amorphous BN:H (39 at.% B, 24 at.% N and 37 at.% H, ρ = 2.572 g/cm³) | r2SCAN with HSE06's shift (remark: a learned potential made the glass; this method failed a lab check: refractive index) | refractive index at 633 nm 2.584